First-principles data

Crystal	Theory	Remark	Thermochemical reaction threshold ΔE(0 K) [eV]
the gas-phase dissociative ionization e⁻ + Sn(SiH3)2 → Sn(SiH3)⁺ + SiH3 + 2 e⁻	r²SCAN-D4//ωB97X-D3(BJ)	not checked against measurements	9.35
gas-phase dissociative ionization e⁻ + BaMe → Ba + CH3⁺ + 2 e⁻	B2GP-PLYP-D3(BJ)//ωB97X-D3(BJ)	not checked against measurements	11.50